* As2Ga3N [P3m1]: PET-OMat-S (machine-learned potential) formation energy from the elements -0.11 eV/atom